Simulation summary

1. decomposition of the AlBr adsorbate to Al and Br adatoms on molybdenum (111): harmonic transition-state theory on r²SCAN+rVV10//rev-vdW-DF2 (remark: the same calculation in rev-vdW-DF2 missed its lab check on barriers) log₁₀ of the forward rate constant k$_{f}$ (s⁻¹) at 200 °C 11.0, log₁₀ of the forward rate constant k$_{f}$ (s⁻¹) at 300 °C 11.2, log₁₀ of the forward rate constant k$_{f}$ (s⁻¹) at 400 °C 11.4, log10(k$_{rev}$/s⁻¹) at 300 °C, per site at unit coverages 5.8, log10 of the reaction probability per gas-surface collision at 300 °C 0.0
2. AlH3Cl* + IrCl2* → AlH2Cl* + IrHCl2* on Ir(111): harmonic transition-state theory on RPBE//rev-vdW-DF2 (remark: a bond is so stretched that an adsorbate may be little more than its pieces; the barrier may be far too high, as the path may not begin at the reactant's lowest pose; only an estimate, as no saddle converged) log10 of the forward rate coefficient in s⁻¹ per surface site at 200 °C, for unit coverages of the reactants 6.5, log10 of the forward rate coefficient in s⁻¹ per surface site at 300 °C, for unit coverages of the reactants 7.6, log10 of the forward rate coefficient in s⁻¹ per surface site at 400 °C, for unit coverages of the reactants 8.3, log10(k$_{rev}$/s⁻¹) at 300 °C, per site at unit coverages 7.2
3. surface reaction SiH$_{3}$Cl_ads → SiH$_{3}$_ads + Cl_ads on tetragonal MoSi$_{2}$(110) terminated by both Mo and Si atoms: harmonic transition-state theory on optB88-vdW//rev-vdW-DF2 (remark: the same calculation in rev-vdW-DF2 missed its lab check on barriers; it probably has a faster way to split) log₁₀ of the forward rate constant k$_{f}$ (s⁻¹) at 200 °C 11.6, log₁₀ of the forward rate constant k$_{f}$ (s⁻¹) at 300 °C 11.8, log₁₀ of the forward rate constant k$_{f}$ (s⁻¹) at 400 °C 11.9, log10(k$_{rev}$/s⁻¹) at 300 °C, per site at unit coverages 10.2, log10 of the reaction probability per gas-surface collision at 300 °C 0.0
4. reaction Ru(C6H6)(chd)* → Ru(cyclo[CH2CHCHCHCHCH])(C6H6)* + H* on Al-terminated RuAl(100), chd: 1,3-cyclohexadiene: harmonic transition-state theory on rev-vdW-DF2 (remark: this method missed its lab check on barriers; the barrier may be too low, as DFT didn't follow the whole path) log₁₀ of the forward rate constant k$_{f}$ (s⁻¹) at 200 °C 5.3, log₁₀ of the forward rate constant k$_{f}$ (s⁻¹) at 300 °C 6.4, log₁₀ of the forward rate constant k$_{f}$ (s⁻¹) at 400 °C 7.2, log10(k$_{rev}$/s⁻¹) at 300 °C, per site at unit coverages -5.0, log10 of the reaction probability per gas-surface collision at 300 °C -5.7